Computed values

formula  space group  system  theory  remark  result
MgSnSb2  R3m  Cu substituting for Mg, 25% Cu  DFT (PBE)  -  density of states within about 0.4 eV of the Fermi energy 0.281 states/eV per atom
TaWMoN3  P3m1  -  r2SCAN meta-GGA  -  density of states within about 0.4 eV of the Fermi energy 0.471 states/eV per atom
Mo7RuN8  P-3m1  Nb substituting for Mo (site 3 of 4), 14.3% Nb  DFT (PBEsol)  -  density of states within about 0.4 eV of the Fermi energy 0.470 states/eV per atom
LuBiV₂O₈  No. 82  -  AM05  doubtful: it includes the strain energy of another functional's geometry  ΔH_mix relative to BiVO₄ (I41/a) and LuVO₄ (I41/a) 8.772 meV/atom
Al3P2As  P1  Se substituting for As (site 1 of 2), 1 in 4  DFT (PBE)  -  calculated width of the largest electronic gap close to E_F 1.316 eV; calculated electronic gap between occupied and empty levels 0.000 eV
Ga₃PAsSb  No. 8  (0 1 0) surface plane, 8.2 Å thick film  DFT (PBE)  -  valence band maximum below the vacuum level 4.9 eV
SnGe  F-43m  -  DFT-LDA  -  density of states within about 0.4 eV of the Fermi energy 0.078 states/eV per atom
PbCd₅Se₂S₃Te  No. 8  -  DFT (PBE)  -  E_form -0.5 eV atom⁻¹
GaAlPSb  No. 8  point defect Ni_{Al}, (101̄0) biaxial strain ε_∥ = -1.5% (ordered-cell indexing), 1 of 9 sublattice sites  r²SCAN+rVV10  doubtful: the moment doesn't fit the electron count, so bands are partly filled on this k-mesh  net μ_spin per cell 1.333 μ_B; maximum local spin moment 0.725 μ_B
Zr₄CdAlC₂  No. 187  -0.75% biaxial strain in the (0001) plane  DFT (PBE)  -  lattice parameter along the a axis 3.296 Å; lattice parameter c 15.07 Å
Mg₂CdZnTe₄  No. 1  -  DFT (PBE)  -  lattice parameter along the a axis 8.748 Å; b lattice parameter 8.758 Å; lattice parameter c 9.121 Å
AuCu3-type lanthanum tristannide  -  point defect Sb_{Sn}, sublattice concentration 1/24  AM05  -  substitution energy E_sub -0.1 eV